Formula & Symmetry & Case & Functional & Remark & Result \\
\hline
SrH$_{4}$N$_{2}$ & Fddd & Rb$_{Sr}$ defect, 1-in-4 replacement & MS0 & doubtful & cell spin magnetic moment 1 μB \\
Mg$_{2}$Hg$_{4}$Se$_{5}$S & P1 & - & HSE06 & - & hole effective mass m$_{h}$* harmonically averaged over directions 0.240 m0; mixing enthalpy with respect to Cm MgHg$_{2}$S$_{3}$ and Cm MgHg$_{2}$Se$_{3}$ 3.658 meV per atom \\